Calculated properties

We ran WC on TiSi (titanium monosilicide) in Pm$\bar{3}$m (at 1.5 GPa) and found that its electronic density of states near the Fermi level (within about 0.2 eV) is 1.519 states/eV per atom and its mean carrier speed at the Fermi energy is 2.613 10⁵ m/s.

We ran LDA on Ga3AlSb4 in Amm2 (-1% uniaxial strain along [010]) and found that its distance from Ga to its farthest first-shell neighbor is 2.632 Å and its mean ε$_{trans}$ is 0.249 %.

We ran r2SCAN+D3(BJ)-ATM on In$_3$B$_5$N$_8$ in P3m1 and found that its ΔE$_f$ is 0.12 eV atom⁻¹.

We ran PBE on PdRuNi$_2$Ge$_2$Si$_2$ in Pm (at 20 GPa) and found that its lattice parameter a is 6.051 Å, its b is 3.009 Å, its lattice parameter c is 11.10 Å, its D$_{calc}$ is 8.652 g cm⁻³, its average distance from each atom to its closest neighbor is 2.319 Å and its shortest center-to-vertex distance in the Ni coordination polyhedron is 2.258 Å.